Calculated properties

At the DFT (r2SCAN) level, orthorhombic LiMgZr4N6 (space group Pmmm) shows a rigidity modulus of 144 GPa and a Young modulus of 350 GPa.
According to r²SCAN+D4, orthorhombic HgV2O6 (space group Cmce) has a rigidity modulus of 20 GPa and a Young modulus of 50 GPa.
At the DFT (r2SCAN) level, In3Se4 (space group R-3m) shows a rigidity modulus of 15 GPa and a Young modulus of 39 GPa.
According to DFT (r2SCAN), Mg3VS4 (space group Pm-3m) has a rigidity modulus of 59 GPa and a Young modulus of 142 GPa.
At the r²SCAN+rVV10 level, trigonal GaAlSi2As2 (space group P3m1) shows a rigidity modulus of 52 GPa and a Young modulus of 129 GPa.
According to DFT (r2SCAN), monoclinic Li2ThS3 (space group C2/m) has a rigidity modulus of 21 GPa and a Young modulus of 54 GPa.
At the DFT (r2SCAN) level, orthorhombic CaZnO2 (space group Pnma) shows a rigidity modulus of 63.6 GPa and a Young modulus of 160 GPa.
According to DFT (r2SCAN), monoclinic Cs3KHf2O6 (space group P21/m) has a rigidity modulus of 21 GPa and a Young modulus of 54 GPa.
At the r²SCAN+rVV10 level, NaScS2 (space group R-3m) shows a rigidity modulus of 41 GPa and a Young modulus of 99 GPa.
According to DFT (r2SCAN), cubic Ti3W (space group Fm-3m) has a rigidity modulus of 14 GPa and a Young modulus of 41 GPa.
According to DFT (r2SCAN), Zn8Si18O41(BO3)2 (space group P1) has a rigidity modulus of 35 GPa and a Young modulus of 80 GPa.
At the r²SCAN+rVV10 level, hexagonal ScZrN (space group P-6m2) shows a rigidity modulus of 69 GPa and a Young modulus of 176 GPa.
According to DFT (r2SCAN), La4O4(SeO3)Se (space group P-1) has a rigidity modulus of 31 GPa and a Young modulus of 82 GPa.
According to DFT (r2SCAN), monoclinic Ti2V8O15 (space group C2/c) has a rigidity modulus of 98 GPa and a Young modulus of 257 GPa.
According to r²SCAN+rVV10, tetragonal GeTe4 (space group I-42d) has a rigidity modulus of 11 GPa and a Young modulus of 26 GPa.
At the DFT (r2SCAN) level, monoclinic Te2Se (space group P2/c) shows a rigidity modulus of 7 GPa and a Young modulus of 18 GPa.
According to r²SCAN+rVV10, tetragonal Ag2CdSiTe4 (space group I-42m) has a rigidity modulus of 14 GPa and a Young modulus of 38 GPa.
At the DFT (r2SCAN) level, NaLi2PO4 (space group Pmn21) shows a rigidity modulus of 38 GPa and a Young modulus of 97 GPa.
According to DFT (r2SCAN), Hf4InGaC2 (space group Pmma) has a rigidity modulus of 104 GPa and a Young modulus of 251 GPa.
According to DFT (r2SCAN), Li3Mn4As4 (space group P-42m) has a rigidity modulus of 20 GPa and a Young modulus of 51 GPa.
According to DFT (r2SCAN), CoAl5(BO3)6 (space group P-3) has a rigidity modulus of 154 GPa and a Young modulus of 377 GPa.
According to r²SCAN+rVV10, monoclinic Ag2Ti2VO6(PO4) (space group P21) has a rigidity modulus of 27 GPa and a Young modulus of 73 GPa.
According to DFT (r2SCAN), tetragonal ThRu4B4 (space group I41/acd) has a rigidity modulus of 142 GPa and a Young modulus of 360 GPa.
According to DFT (PBEsol), orthorhombic NdCrB4 (space group Pbam) has a rigidity modulus of 197 GPa and a Young modulus of 450 GPa.